amorphous SiO2 with 4.1 OH per nm², reaction O-H* + MoCp2H2 → O-MoH(C5H5)2* + H2 (MoCp2H2 = bis(cyclopentadienyl)dihydridomolybdenum) at a full inhibitor layer of (dimethylamino)trimethylsilane (bound by SiMe3(NMe2) + H* → SiC3H9* + C2H7N; 2.8 per nm²), 1.45 nm² cell, gas at 10 Pa | transition-state theory on rev-vdW-DF2//r2SCAN+rVV10 (remark: not checked against measurements; from a constrained structure, not a true saddle; one patch of a glass that a learned potential made; the slab has a lower form; with estimated vibrations) | log10 of the net rate per site in s⁻¹ at 150 °C, ignoring competing reactions -38.5 | log10 of the net rate per site in s⁻¹ at 250 °C, ignoring competing reactions -31.3 | log10 of the net rate per site in s⁻¹ at 350 °C, ignoring competing reactions -26.3